First-principles data

Within r2SCAN+rVV10, PtSe₂ (0001) [P-3m1] grown on BaF₂ (111) [Fm-3m] (remark: this method failed a lab check: work of separation) is found to have a work of separation W_sep of 0.25 J/m^2. Within r2SCAN+rVV10, C2/m Ni3Sn4(001) on I-4 Ni3P(100) is found to have a work of separation W_sep of 2.75 J/m^2, a closest atomic contact across the interface of 2.24 Å and a contact potential difference V_CPD of -0.32 eV. Within r2SCAN+rVV10 with HSE06 band edges, a vertical PtSTe/HfSeS heterostructure of monolayers (remark: this method failed a lab check: barrier for holes) is found to have a VBO (HfSeS − PtSTe) of -1.048 eV. a Cr (110) coating on B-terminated CuAl2-type Mo₂B (001) was studied in r2SCAN+rVV10, where its interlayer distance at the interface equals 1.51 Å. Within r2SCAN+rVV10, LaMg₂ (100) [Fd-3m] grown on Zr₃AlN (001) [Cmcm] is found to have a work of separation W_sep of 2.22 J/m^2, a closest atomic contact across the interface of 2.18 Å and a contact potential difference V_CPD of -0.38 eV. the largely disordered Zr₃Ru–a-HfO₂ interface, interfacial oxygen 7 nm⁻² was studied in r2SCAN with HSE06 band edges (remark: a learned potential made the glass; doubtful), where its p-SBH equals 4.415 eV. Within r2SCAN+rVV10 with HSE06 band edges, the BaZrO₃ (110) [Pm-3m]/LaYO₃ (100) [Pnma] heterojunction is found to have a VBO (BaZrO₃ − LaYO₃) of -0.07 eV and a CBO (BaZrO₃ − LaYO₃) of -1.75 eV. double-layer GeAs was studied in r2SCAN+rVV10, where its ideal work of separation equals 0.296 J/m^2, its interlayer shear force constant per unit area equals 30.0 GPa/nm and its interlayer gap measured between outermost atom centers equals 1.873 Å. Within r2SCAN+rVV10, an Al (111) coating on fluorite-type BaF₂ (111) is found to have an interlayer distance at the interface of 2.12 Å. Within r2SCAN+rVV10, CsBr (110) [Pm-3m] grown on MoTe₂ (0001) [P6₃/mmc] is found to have a work of separation W_sep of 0.24 J/m^2, a closest atomic contact across the interface of 3.76 Å and an interface dipole potential step ΔV of -0.35 eV. BaO₂ (001) [I4/mmm] grown on KH (100) [Fm-3m] was studied in r2SCAN+rVV10, where its work of separation W_sep equals 0.67 J/m^2, its closest atomic contact across the interface equals 2.47 Å and its interface dipole potential step ΔV equals 1.06 eV. the a-Hf₀.₈Si₀.₂O₁.₇₁N₀.₁₉/GaN insulator-semiconductor interface was studied in r2SCAN with hybrid band edges (remark: a learned potential made the glass; this method failed a lab check: barrier for electrons), where its CBO (Hf₀.₈Si₀.₂O₁.₇₁N₀.₁₉ − GaN) equals 1.948 eV. Within r2SCAN with hybrid band edges, the a-Hf₀.₆Si₀.₄O₂/GaP insulator-semiconductor interface (remark: a learned potential made the glass; this method failed its lab check) is found to have a CBO (Hf₀.₆Si₀.₄O₂ − GaP) of 2.236 eV and a VBO (GaP − Hf₀.₆Si₀.₄O₂) of 2.903 eV. the a-Y₀.₈B₀.₂O₁.₀₉N₀.₂₇/GaN insulator-semiconductor interface was studied in r²SCAN (remark: a learned potential made the glass), where its dielectric layer mass density equals 4.515 g/cc and its relative permittivity of the insulating film at optical frequencies equals 3.847. Within r2SCAN+rVV10, SrS₂ (112) [I4/mcm] grown on AgGaS₂ (101) [I-42d] is found to have a work of separation W_sep of 0.97 J/m^2, a closest atomic contact across the interface of 2.34 Å and an interface dipole potential step ΔV of -1.67 eV. Within r2SCAN+rVV10, I-42d AgAlSe2(110) on P-3m1 ZrSe2(0001) is found to have a work of separation W_sep of 0.21 J/m^2, a closest atomic contact across the interface of 3.42 Å and an interface dipole potential step ΔV of -0.07 eV. Within r²SCAN, amorphous B0.8Si0.2O1.6 on 4H-SiC (remark: a learned potential made the glass) is found to have a dielectric layer mass density of 1.681 g/cc and a relative permittivity of the insulating film at optical frequencies of 1.969. Within r2SCAN+rVV10, Sb₂Te (0001) [P-3m1] grown on SnS₂ (0001) [P-3m1] is found to have a closest atomic contact across the interface of 3.56 Å and an interface dipole potential step ΔV of -1.15 eV. the Tl₂O (0001) [R-3m]/As₂Te₃ (001) [C2/m] heterojunction was studied in r2SCAN+rVV10 with HSE06 band edges, where its VBO (Tl₂O − As₂Te₃) equals -0.47 eV and its CBO (Tl₂O − As₂Te₃) equals -0.18 eV. Within r2SCAN+rVV10 with HSE06 band edges, a Ti₂AlC (0001) [P6₃/mmc]/PbTiO₃ (100) [P4mm] Schottky contact (remark: this method failed a lab check: a barrier's change between two metals on one substrate) is found to have an n-SBH of 0.13 eV and a p-SBH of 2.73 eV. the AlN (10-10) [P6₃mc]/AlTaO₄ (010) [Pbcn] heterojunction was studied in r2SCAN+rVV10 with HSE06 band edges, where its VBO (AlN − AlTaO₄) equals 1.88 eV and its CBO (AlN − AlTaO₄) equals 2.54 eV. Si₂N₂O (110) [Cmc2₁] grown on CaIn₂P₂ (0001) [P6₃/mmc] was studied in r2SCAN+rVV10, where its work of separation W_sep equals 1.58 J/m^2, its closest atomic contact across the interface equals 2.11 Å and its interface dipole potential step ΔV equals 1.16 eV. Within r2SCAN+rVV10, P4/nmm PrOI(001) on Pa-3 RuTe2(100) is found to have a work of separation W_sep of 0.22 J/m^2, a closest atomic contact across the interface of 3.89 Å and an interface dipole potential step ΔV of -0.14 eV. Within r²SCAN, NbPd₃ on an InGaP₂ (001) substrate is found to have an areal energy density of the interface of 0.33 J/m^2.